Al₂GeTe (I4̄2d, #122), temperature: 300, mass of: Al, mass: 9.0; Boltzmann equation in r2SCAN, with Al's mass set to 9; share of κ_lat due to interband phonon tunnelling at room temperature (r2SCAN, Boltzmann equation, mass substitution on one element) 0.49 %; four-phonon scattering fraction for heat-carrying modes at room temperature from the Boltzmann transport equation with r2SCAN and an altered atomic mass for one element 7.4 %; Λ50 at room temperature (phonon BTE, r2SCAN, mass of one element changed) 303.7 nm; κph,a (300 K, r2SCAN BTE, modified mass for one atomic species) 30.26 W/mK; r2SCAN lattice thermal conductivity κ_lat in the b direction at room temperature from the Boltzmann transport equation with one element's mass altered 30.26 W/mK; r²SCAN Boltzmann transport lattice thermal conductivity κ_lat along c at room temperature with an artificial mass for one element 26.73 W/mK
Rb2Au3In (Pmma); r²SCAN; root mean square Fermi velocity 6.38 10⁵ m/s; ωp,a 2.05 eV; ωp,b 1.99 eV; intraband plasma frequency for c-axis polarisation 1.99 eV